ZrBi2O5 in Cmc2_1
functional: DFT (PBEsol)
density: 7.570 g/cm³
mean distance to the nearest neighbour: 2.056 Å
lattice constant a: 16.55 Å
lattice constant b: 5.627 Å
lattice constant c: 5.551 Å
mean distance from the Zr site to its 4 nearest neighbours: 1.965 Å

Al2GaP2Sb in Imm2
functional: r2SCAN meta-GGA
density: 3.687 g/cm³
mean distance to the nearest neighbour: 2.434 Å
lattice constant a: 4.031 Å
lattice constant b: 4.031 Å
lattice constant c: 17.04 Å
mean distance from the Sb site to its 4 nearest neighbours: 2.597 Å